LAK on r²SCAN geometries predicts that an O atom (bonded to 3 In and 1 Zn; 3.26 Å from the defect) at an O vacancy (charge 0; the missing O was bonded to 2 In and 2 Zn; nearest metals In at 1.6 Å, Zn at 1.9 Å, In at 2.2 Å, Zn at 2.7 Å and In at 3.8 Å) in non-crystalline In-Zn oxide of metal composition In:Zn = 5:1 (remark: such values missed their lab check; a learned potential made the glass; it may ionize in a larger cell) has a quadrupole coupling C_Q of ¹⁷O of -1.78 MHz.
DFT-r2SCAN gives the complex formed by a carbon substitutional on aluminum and the aluminum vacancy in α-aluminium oxide (in its lowest form at each charge) (remark: not checked against measurements) a lowest principal value of the elastic dipole (positive if it expands the crystal) (charge -2, Fermi level at the valence band top) of 7.7 eV, a middle principal value of the elastic dipole (positive if it expands the crystal) (charge -2, Fermi level at the valence band top) of 10.3 eV and a highest principal value of the elastic dipole (positive if it expands the crystal) (charge -2, Fermi level at the valence band top) of 10.3 eV.
DFT-r2SCAN predicts that the complex formed by a lithium substitutional on gallium and an interstitial beryllium atom in alpha-gallium(III) nitride (net spin 1 μB at charge +1 and 0 μB at charge 0) (remark: it has rearranged away from the named sites; the same atoms are lower as another defect; one charge would lose its carrier to a band; depends on the cell's size; this method missed its lab check) has a transition level above valence band (+1/0) of -0.12 eV and a transition level below conduction band (+1/0) of 2.49 eV.
RPBE//r²SCAN+rVV10 gives the ligand transfer O* + Hacnac → O-H* + acnac* (acnac = 4-iminopent-2-en-2-olate), which hands acnac to a top Si atom (originally bonded to 4 O) on amorphous SiO2 with 1.4 free OH per nm² (1.45 nm² cell) (remark: not checked against measurements; another Si also takes a fifth neighbour, which the equation doesn't show; one patch of a glass that a learned potential made; the site is in a strained three-membered ring; the surface is metastable, as it has a lower form) an adsorption energy before reaction (negative if bound) of -0.90 eV and a reaction energy (from the separated reactants to the product) of 0.26 eV.
r²SCAN ΔSCF on r²SCAN+rVV10 geometries predicts that a surface Si atom (bonded to 4 Ni and Si, and to N of the adsorbate; 0.2 Å above the adsorbate-free surface's top heavy atom) beside reacted SiMe3(NHSiMe3) (split into C3H9Si (on Si) and C3H10NSi (on Si)) on clean NiSi(010) surface (indexed in Pnma with b as the shortest axis) (coverage 0.44 per nm²) (remark: its lab check passed, but had no case like this; the thin slab distorts; the surface is metastable, as it has a lower form; other products may be lower) has a core-level Si 2p3/2 binding energy (from the Fermi level, calibrated to one measured line) of 99.57 eV, a core-level Si 2p3/2 binding-energy shift (relative to the substrate's own line) of 0.01 eV, an initial-state part of the Si 2p3/2 shift (relative to the substrate's own line) of -0.20 eV and a final-state (screening) part of the Si 2p3/2 shift (relative to the substrate's own line) of 0.21 eV.
DFT-r2SCAN predicts that substitutional yttrium in hexagonal zirconium (P6₃/mmc) has a magnetic moment of Y of 0 μB, a relaxation volume of 6.5 Å³ and a shortest Y-Zr distance of 3.24 Å.
ωB97M-V/SMD//B3LYP-D4 with 12 explicit outer waters and a learned potential's vibrations gives the aqueous conversion of [Cd(C2H3O2)(OH)(H2O)3] (octahedral, singlet, ligand bound by 2 carboxyl O) to [Cd(C2H3O2)(OH)(H2O)2] (trigonal bipyramidal, singlet, ligand bound by 2 carboxyl O) (balanced by liquid water; ligand, in any protonation state: acetate) (remark: not checked against measurements; unsure by about 10 kJ/mol) a standard Gibbs energy change at 25 °C of 3.0 kJ/mol.
r²SCAN ΔSCF on r²SCAN+rVV10 geometries gives a surface O atom (bonded to Zn, and to Sn of the adsorbate; 0.7 Å above the adsorbate-free surface's top heavy atom) beside the adsorbed product of the step O-SnMe(NMe2)2* + H2O → O-SnMe(NMe2)(OH)* + HNMe2 (earlier: SnMe(NMe2)3 binds at O-H and loses NMe2 as HNMe2) on hydroxylated w-ZnO(0001) with a bridging OH coverage of 5.6 nm⁻² (coverage 0.92 per nm²) (remark: its lab check passed, but had no case like this; the slab has an unscreened polarization field; the slab's own field lowers the top's lines by roughly 0.2 eV against the substrate's; the product may have lower forms) a core-level O 1s binding energy (from the vacuum level of the adsorbate-free surface, calibrated to one measured line) of 532.08 eV, a core-level O 1s binding-energy shift (relative to the substrate's own line) of -1.20 eV and an initial-state part of the O 1s shift (relative to the substrate's own line) of -1.25 eV.
DFT-r2SCAN predicts that an O vacancy occupied by a single H atom in amorphous In-Al-Zn-O (In:Al:Zn = 3:1:2) (charge 0, with H bonded to Zn at 1.71 Å, Al at 1.95 Å, Al at 1.96 Å, and 2.61 Å from the nearest O) (remark: a learned potential made the glass) has a Bader charge of H of -1.00 e.
DFT-r2SCAN gives an In atom (bonded to 6 O; 3.21 Å from the defect) at interstitial H (charge +1; as a hydroxyl; nearest metals Ga at 2.4 Å, Zn at 2.7 Å, In at 2.7 Å, Ga at 2.8 Å and In at 3.2 Å) in amorphous In-Ga-Zn oxide (In:Ga:Zn = 3:2:1) (remark: such values missed their lab check, which had only other elements; a learned potential made the glass) a quadrupole coupling C_Q of ¹¹⁵In of 334 MHz and a field-gradient asymmetry η of 0.08.
DFT-r2SCAN predicts that the complex formed by a scandium substitutional on hafnium and a silicon substitutional on hafnium in monoclinic hafnium dioxide (P2₁/c) (charge -1, atom: Si with 4 O at 1.63 to 1.72 Å, part of the defect) has a Bader charge of Si (ground state) of 3.16 e.
DFT-HSE06 gives a V_Si-4H complex near the Si₃N₄/Si(001) interface (3.8 Å into the Si from interface 1) (remark: one site in one model; includes a wider rearrangement of the stack; not checked against measurements) a binding energy (positive if bound) relative to 4 free H atoms (charge +2 before and after) of 11.19 eV and a binding energy (positive if bound) relative to 4 free H atoms (Fermi level at the VBM of Si) of 11.65 eV.
rev-vdW-DF2 gives outward hopping of B at the Si termination of NbSi₂(10-12) (1.0 B atoms/nm², from its most stable site up to 2.15 Å deep to that on the surface) (remark: not checked against measurements; the highest saddle may be that of a move along the surface) a zero-point correction to the barrier of -0.03 eV and a rate prefactor (300 °C) of 8.3e+12 s⁻¹.
DFT-r2SCAN predicts that vacancy-assisted diffusion of substitutional carbon on oxygen sites in wurtzite beryllia (path: the lowest for long-range travel within one plane, charge -2) (remark: a rival form or path lies close; not checked against measurements) has a migration barrier at a hydrostatic volume change of -1.5% of 5.419 eV, a migration barrier at a hydrostatic volume change of +1.5% of 5.156 eV, a migration barrier at -2% biaxial strain in the (001) plane of 5.585 eV, a migration barrier at -1% strain under uniaxial stress along [100] in the most favourable orientation of 5.299 eV and a migration barrier at +1% strain under uniaxial stress along [100] in the most favourable orientation of 5.149 eV.
RPBE gives an individual Sn atom on the (100) surface of Ni a distance to the nearest Ni atom (at the easiest hop's saddle) of 2.49 Å, a height above the clean surface's outermost atom (at the easiest hop's saddle) of 2.10 Å, a Bader charge (at the easiest hop's saddle) of 0.41 e and a magnitude of its Hirshfeld spin moment (at the easiest hop's saddle) of 0.14 μB.
ωB97X-D3(BJ) predicts that the reactant complex of the gas-phase ligand exchange InF3 + GeH4 → InHF2 + GeH3F (singlet) has an entropy at 298 K and 1 bar relative to the separated reactants of -105.9 J/(mol K), a In-Ge distance (additional bond between the two reactants) of 3.13 Å, a In-Ge Mayer bond order (additional bond between the two reactants) of 0.18 and a total Hirshfeld charge on the first reactant's atoms of -0.22 e.
r²SCAN+rVV10 on rescaled rev-vdW-DF2 geometries gives near-surface N diffusion into the Si-terminated ZrSi₂(021) slab (axes c < a < b, 1.6 N atoms/nm², from its most stable site up to 2.58 Å deep to that 2.58 to 5.16 Å deep) (remark: not checked against measurements; a host atom moved far off its site; not the effective barrier, as the route passes a lower minimum that would trap the atom) an energy of the saddle point relative to the starting site (without zero-point energy) of 1.54 eV.
PBEsol with a finer k-mesh on r²SCAN+rVV10 geometries predicts that a wurtzite Al₀.₆₇Sc₀.₃₃N(0001) film sandwiched between Ti-terminated TiN(111) electrodes under short-circuit conditions (8 cation planes thick, ordered alloy with zigzag chains of the rarer cation, rock-salt TiN strained to fit the film, abrupt single-domain model, with 1 N removed and 1 O added for each outermost cation at its top interface, at the top electrode) (remark: the same calculation in r2SCAN+rVV10 missed its lab check; the electrode is strained by up to 5.6%; a band edge is near the Fermi level in r2SCAN+rVV10, so carriers may spill into the film; includes any change in the interface's bonding) has a change in the electron barrier on polarization switching (pointing away from the electrode minus toward it) of 0.89 eV.
DD-r²SCAN predicts that the complex formed by a titanium substitutional on hafnium and an interstitial hydrogen atom in tetragonal hafnium orthosilicate (I4₁/amd) (in its lowest form at each charge) (remark: the supercell may bias an open shell's anisotropy; not checked against measurements) has a lowest principal value of the elastic dipole (positive if it expands the crystal) (charge 0) of -2.2 eV, a middle principal value of the elastic dipole (positive if it expands the crystal) (charge 0) of -0.1 eV and a highest principal value of the elastic dipole (positive if it expands the crystal) (charge 0) of 3.5 eV.
r²SCAN+rVV10 gives a shorted capacitor of polar (Pca21) Hf0.5Zr0.5O2 (001) between Ru(0001) electrodes (8 cation planes thick, ordered alloy, hcp Ru strained to fit the film, abrupt single-domain model, polarization counted from cubic fluorite, polarized from bottom to top, with one O vacancy in the outermost layer at the top interface, one per 79 Å², neutral cell, planes counted from the interface that the polarization points away from) (remark: not checked against measurements; the electrode is strained by up to 5.9%) a defect-induced band shift relative to the Fermi level in cation plane 7 of -0.12 eV and a defect-induced band shift relative to the Fermi level in cation plane 8 of -0.08 eV.
r²SCAN molecular dynamics gives the recoil ejection of GeO from the surface of initially clean Ge(100)-p(2×2) (asymmetric dimers) with 18.8 O/nm² added (kick along the outward normal to the group GeO as a whole with ligands that it shared with its neighbours, which has 3 Ge-O and 1 O-Ge bonds to the surface and whose Ge lies 1.11 Å below the highest atom, 1.28 nm² cell at 0 K) (remark: this method missed its lab check on differences between elements' cohesive energies; the threshold for a recoil of one of its atoms alone could be quite different) a threshold recoil energy (at which the Ge leaves as GeO2) of 17.7 eV.
LAK on r²SCAN geometries predicts that an In atom (bonded to 6 O; to 7 O without the defect; 2.21 Å from the defect) at an O vacancy (charge 0; the missing O was bonded to 2 In and 2 Ga; nearest metals Ga at 1.3 Å, In at 1.9 Å, In at 2.2 Å, Ga at 2.6 Å and Ga at 3.6 Å) in non-crystalline In-Ga oxide of metal composition In:Ga = 1:1 (remark: such values missed their lab check, which had only other elements; a learned potential made the glass) has a quadrupole coupling C_Q of ¹¹⁵In of -66 MHz.
B3LYP-D4/C-PCM with 12 explicit outer waters predicts that [Ge(C₂O₄)(H₂O)]⁰(aq) (trigonal pyramidal, singlet, ligand bound by 2 carboxyl O; ligand, in any protonation state: oxalate) has a mean bond length from Ge to the ligand's carboxyl O of 2.000 Å, a mean bond length from Ge to water of 1.952 Å, a number of hydrogen bonds donated to the outer waters of 2 and a number of hydrogen bonds accepted from the outer waters of 3.
DFT-PBEsol predicts that cubic ZnCu (Pm-3m) (in shear on (110) along [1-11], other stresses relaxed) (remark: so low a stress is rough, and there may be a later peak) has a true shear stress (at 5.2% shear strain) of 0.48 GPa, a true shear stress (at 5.7% shear strain) of 0.45 GPa, a true shear stress (at 6.1% shear strain) of 0.43 GPa, a true shear stress (at 7% shear strain) of 0.35 GPa and a true shear stress (at 10.5% shear strain) of 0.01 GPa.
RPBE//rev-vdW-DF2 gives *CH₃OH → *CH₃O + *H on N(CH₃)₂*-precovered Mo(321), 3.6 N(CH₃)₂* nm⁻² (1.11 nm² cell) (remark: not checked against measurements) a reaction energy (each species adsorbed separately) of -1.65 eV.
HSE06 on r²SCAN+rVV10 geometries predicts that Nd-doped, O-deficient tetragonal ZrO₂ (P42/nmc) with Nd on 6.25% of cation sites and compensating vacancies on 1.56% of O sites (clamped to the polar phase's (001) plane at 0% biaxial strain, in its own lowest orientation, one quasi-random Zr30Nd2O63 cell) (remark: not checked against measurements; 4f levels left out) has a highest filled level relative to the polar Pca21 film's (aligned at the anions) of -0.08 eV and a lowest empty level relative to the polar Pca21 film's (aligned at the anions) of 0.68 eV.
HSE06 on r²SCAN geometries gives an O atom (bonded to 3 Ga; 2.64 Å from the defect) at interstitial H (charge -1; as H on metal; nearest metals Ga at 1.6 Å, Ga at 2.0 Å, Ga at 3.1 Å, Ga at 3.6 Å and Ga at 3.6 Å) in amorphous Ga₂O₃ (remark: such values missed their lab check; a learned potential made the glass; usually not the lowest form at this charge) a quadrupole coupling C_Q of ¹⁷O of 6.25 MHz.
RPBE ΔSCF on r²SCAN+rVV10 geometries gives a Mg atom (bonded to 6 C, and to N of the surface) of intact adsorbed MgCp2 on bare TiN (100) substrate (coverage 0.86 per nm²) (remark: its lab check passed, but had no case like this; partly dissociated, with a bond stretched by over 18%; its calibration, in a metal, may not carry over) a core-level Mg 2p3/2 binding energy (from the Fermi level, calibrated to one measured line) of 51.44 eV.
harmonic transition-state theory on rev-vdW-DF2 gives the reaction CoCp(CO)2* → Co(cyclo[CCHCHCHCH])(CO)2* + H* on Co/Si-terminated CoSi2(110) (remark: this method missed its lab check on barriers; it probably has a faster way to split) a log10 of the forward rate constant in s⁻¹ (200 °C) of 4.6, a log10 of the forward rate constant in s⁻¹ (300 °C) of 6.2, a log10 of the forward rate constant in s⁻¹ (400 °C) of 7.3, a log10 of the backward rate constant in s⁻¹ (300 °C, per site at unit coverages) of 1.9 and a log10 of the reaction probability per collision from the gas (300 °C) of 0.0.
DFT-r2SCAN gives a Zn atom (bonded to 4 O; 3.93 Å from the defect) at an O vacancy with one H 2.2 Å away (charge -1; as H on metal; the missing O was bonded to 1 In and 3 Zn; the metals nearest to the vacant site are Zn at 1.5 Å, In at 1.9 Å, Zn at 2.4 Å, Zn at 2.5 Å and Zn at 3.7 Å) in amorphous 2:1:2 indium-gallium-zinc oxide (remark: not checked against measurements; a learned potential made the glass; metals trap two of the electrons, and in HSE06 such forms are almost never as stable as charge +1; without the cell's charged background, about 0.2 eV higher per unit of positive charge; with the core hole its sign may differ) an initial-state Zn 1s binding-energy shift (relative to its element's mean in the defect-free film) of 0.16 eV and an initial-state Zn 1s binding-energy shift (relative to the same atom without the defect) of -0.09 eV.
transition-state theory on RPBE with r²SCAN+rVV10's prefactor predicts that a single Sb adatom at an A step (with a square microfacet) of Ir(111) (remark: the same calculation in r2SCAN+rVV10 missed its lab check on barriers) has a rate per path of hopping along the step's foot (25 °C) of 10 s⁻¹, a rate per path of hopping along the step's foot (100 °C) of 2100 s⁻¹, a rate per path of hopping along the step's foot (250 °C) of 880000 s⁻¹ and a rate per path of hopping along the step's foot (400 °C) of 2.5e+07 s⁻¹.
LDA on r²SCAN+rVV10 geometries predicts that a shorted metal-ferroelectric-metal structure of Pca2_1 HfO₂(001) with W(110) as top and bottom electrodes (8 cation planes thick, bcc W strained to fit the film, abrupt single-domain model, polarization counted from cubic fluorite, with 1/2 O added for each outermost cation at its top interface, polarized toward the top interface) (remark: not checked against measurements; includes any change in the interface's reconstruction) has an energy change from the stoichiometric interface (relative to O2 at 0 K, uncorrected) of -4.51 eV per O added.